Cl4In2Zn (space group P21) by r2SCAN+rVV10 → mean Zn Bader volume 11.8 Å^3, mean In Bader volume 30.2 Å^3, mean Cl Bader volume 30.2 Å^3